First-principles data

formula & space group & case & method & remark & result \\
\hline
(1 1 0)-oriented MgTm surface & Pm3̄m & film thickness 5.4 Å & DFT-PBEsol & - & density of states N(E) averaged over approximately E_F ± 0.2 eV 5.027 states/eV per atom; spin polarization near E_F -86.63 %; largest local spin magnetic moment μ_spin 1.208 Bohr magnetons \\
(1 1 0)-oriented Ru₄FeAl₅ surface & P4/mmm & film thickness 8.4 Å & DFT-HSE06 & doubtful: it includes the strain energy of another functional's geometry & E_surf 2.22 J/m^2 \\
La8AgSn2 & C2/m & (100) surface, 9.4 Å film & DFT-HSE06 & doubtful: it includes the strain energy of another functional's geometry & E_surf 0.92 J/m^2 \\
La₂FeSnO₆ & R3̄ & Zr on the La site, on 1 of 6 sublattice sites & DFT-PBEsol & not the ground state; doubtful: the cell isn't fully relaxed & net spin magnetic moment per cell 13 Bohr magnetons; largest local spin magnetic moment μ_spin 3.704 Bohr magnetons \\
Mg₄In₃ & P6₃/m & - & DFT-r2SCAN & - & unit-cell parameter a 8.367 Å; unit cell dimension c 5.306 Å \\
ScZr₉In₂ & P4/mmm & neutral Zr monovacancy (site 3 of 4), 24-atom cell, chemical potentials of the pure elements & MS0 & doubtful: it includes the strain energy of another functional's geometry & formation enthalpy 1.94 eV \\
Ti₆NbMoC₄ & R3m & neutral Ti monovacancy (site 2 of 2), supercell size: 24 atoms & HISS & - & density of states N(E) averaged over approximately E_F ± 0.4 eV 0.427 states/eV per atom \\
V₅Au & Cmmm & - & DFT-PBEsol & - & volume 13.5 Å3/atom \\
(0 0 1)-oriented MgZnS₂ surface & Pnma & film thickness 13.7 Å & DFT (LDA) & - & conduction band minimum below the vacuum level 3.69 eV \\
TiCr2S6 & C2/m & - & PBEsol+DMFT & - & computed E_g 0.00 eV \\
In2Sb4Se4Te5 & Cm & sheet, 1 layer & r2SCAN+D3(BJ) & - & energy of cleavage 0.31 J/m^2 \\
epsilon-FeSi & P2₁3 & Mo on the Si site, on 1 of 16 sublattice sites & r2SCAN+rVV10 & - & net spin magnetic moment per cell 14.04 Bohr magnetons; largest local spin magnetic moment μ_spin 1.798 Bohr magnetons \\